We ran MACE-MPA-0 (machine-learned potential) on Sn_Al (site 1 of 3) in In₂GaAl₃N₆ [Cm] (1/9 substitution) and found that its substitution energy is 3.1 eV.
When Zr_Th in ThPdSn [F-43m] (1/8 substitution) is calculated with PET-MAD-S 1.6 (machine-learned potential), the substitution energy is 1.0 eV.
We ran DFT (PBEsol) on Y_Hf (4-fold site) in Hf₃Ge₂ [P4/mbm] (1/18 substitution) and found that its substitution energy is 0.6 eV.
We ran PBE+D3(BJ) on Zn_In (site 1 of 5) in In₅GaP₆ [Pm] (1/10 substitution) (remark: doubtful: it includes the strain energy of another functional's geometry) and found that its substitution energy is 0.6 eV.
We ran PBE+D3(BJ) on P substituting for S in WSeS [P-6m2] (1 in 8) and found that its substitution energy is 1.6 eV.
We ran DFT (r2SCAN) on W_Ta in TaMoCo₆ [P4/mmm] (1/4 substitution) (remark: doubtful: it includes the strain energy of another functional's geometry) and found that its substitution energy is 0.9 eV.
When Mo substituting for Ti in Ti2Cu [I4/mmm] (1 in 18) is calculated with optB88-vdW (remark: doubtful: it includes the strain energy of another functional's geometry), the substitution energy is 0.9 eV.
We ran vdW-DF-cx on In substituting for Ag in LiAg2 [P-3m1] (1 in 18) (remark: doubtful: it includes the strain energy of another functional's geometry) and found that its substitution energy is -0.4 eV.
We ran SevenNet-0 (machine-learned potential) on Sn_Sc (site 1 of 2) in Sc₃In₂N₅ [Immm] (1/9 substitution) and found that its substitution energy is 5.4 eV.
When Bi_Si (next to 2 Mo, 5 Si and 3 W) in W₂MoSi₆ [C2/m] (1/30 substitution) is calculated with DFT (r2SCAN), the substitution energy is 4.4 eV.
When Mg_Sc (site 3 of 3) in ScAlN₂ [Cm] (1/6 substitution) is calculated with DFT (r2SCAN), the substitution energy is 3.6 eV.
We ran r2SCAN+rVV10 on Zn_Al (next to 3 Al and 11 Li) in Li₅Al₄ [C2/m] (1/32 substitution) and found that its substitution energy is -0.1 eV.
When B_C (site 2 of 4) in ZrTa₂C₃ [P-3m1] (1/18 substitution) is calculated with DFT (r2SCAN), the substitution energy is 0.6 eV.
We ran DFT (PBE) on Pt_Hf in a sheet of hafnium(IV) selenide (1/12 substitution) (remark: doubtful: it includes the strain energy of another functional's geometry) and found that its substitution energy is 3.5 eV.
We ran DFT (PBE) on Zn substituting for Al in theta-Al2Cu [I4/mcm] (1 in 16) and found that its substitution energy is 0.3 eV.
We ran SevenNet-l3i5 (machine-learned potential) on Al substituting for Ti in TiGeO4 [Pnc2] (1 in 4) and found that its substitution energy is 2.0 eV.
When Pd_Ag in fcc metallic silver (1/27 substitution) is calculated with DFT (PBEsol), the substitution energy is -0.1 eV.
When Sb_Te (site 2 of 2) in Mg₄S₃Te [Pm] (1/4 substitution) is calculated with DFT (PBE) (remark: doubtful: it includes the strain energy of another functional's geometry), the substitution energy is 2.1 eV.
When Sb_Pb in SnPbS₂ [P4/mmm] (1/8 substitution) is calculated with DFT (r2SCAN) (remark: doubtful), the substitution energy is 1.7 eV.
We ran MACE-MPA-0 (machine-learned potential) on Te_As (site 2 of 3) in Al₄As₃Sb [R3m] (1/12 substitution) and found that its substitution energy is 0.4 eV.
When P_Se (site 1 of 2) in Mo₂SSe₂Te [P3m1] (1/8 substitution) is calculated with PBE+D3(BJ), the substitution energy is 1.1 eV.
When N_C (site 2 of 2) in Zr₅Al₂C₃ [C2/m] (1/9 substitution) is calculated with DFT (r2SCAN) (remark: doubtful: it includes the strain energy of another functional's geometry), the substitution energy is -1.9 eV.
When Bi_Sn in SnGeSi₂O₈ [Pm] (1/4 substitution) is calculated with DFT (LDA) (remark: doubtful: it includes the strain energy of another functional's geometry), the substitution energy is 4.1 eV.
We ran DFT (r2SCAN) on Au_Cu (next to 8 Cu and 4 Ni) in CoNiCu₂ [P4mm] (-3.6% biaxial strain in the (001) plane, 1/18 doping) (remark: doubtful: it includes the strain energy of another functional's geometry) and found that its substitution energy is 0.6 eV.